r2SCAN ΔSCF on r2SCAN+rVV10 geometries predicts that a Si atom (bonded to 3 H and N, and to Ru of the surface) of intact adsorbed SiH3(NEt2) on Ru(0001), with a quarter layer of O in hcp hollows (2×2) (coverage 0.99 per nm²) (remark: not checked against measurements; at best metastable, as a reacted form is lower) has a core-level Si 2p3/2 binding-energy shift (relative to Si bonded to 3 H and N in gaseous SiH3(NEt2), after adding the adsorbate-free surface's work function) of -0.83 eV, an initial-state part of the Si 2p3/2 shift (relative to Si bonded to 3 H and N in gaseous SiH3(NEt2), after adding the adsorbate-free surface's work function) of 1.68 eV and a final-state (screening) part of the Si 2p3/2 shift (relative to Si bonded to 3 H and N in gaseous SiH3(NEt2), after adding the adsorbate-free surface's work function) of -2.51 eV.
LC-ωPBE-D3(BJ)/SMD//B3LYP-D4 with no outer waters gives the aqueous equilibrium [Ru(OH)4(H2O)2] + C2H4O2 ⇌ [Ru(C2H3O2)(OH)3(H2O)2] + H2O (ligand, in any protonation state: acetate) (remark: not checked against measurements, and ωB97M-V/SMD's mean absolute error on binding constants is 9.3 log units) a common logarithm of the reaction equilibrium constant at 25 °C of 4.8.